DFT-LDA run on tetragonal Fe2NiNO (I4mm, #107), (110) facet, slab thickness = 5.9 Å finished: computed band gap Eg = 0.00 eV
r2SCAN meta-GGA run on SnSb2S2Te2 (R3m), sheet, 2 layers (remark: doubtful) finished: valence band maximum below the vacuum level = 4.26 eV